Calculated properties

| compound | symmetry | system | functional | surface energy γ [J/m2] |
|---|---|---|---|---|
| (0 1 0) monoclinic AlCu surface | No. 11 | 11.9 Å thick layer | PBEsol | 1.53 |